- chalcopyrite lithium indium telluride: DFT-PBEsol (remark: without LO-TO splitting) highest optical phonon frequency at Γ 333 1/cm
- β-Mg3As2 [P-3m1]: vdW-DF-C09 (remark: without LO-TO splitting) highest optical phonon frequency at Γ 292 1/cm
- Cd2Hg2ZnTe5 [Imm2]: DFT (LDA) (remark: without LO-TO splitting) highest optical phonon frequency at Γ 189 1/cm
- WMo<sub>2</sub> [P-3m1, No. 164], -2.4% uniaxial strain parallel to [0001]: EAM (force field) (remark: without LO-TO splitting) highest optical phonon frequency at Γ 253 1/cm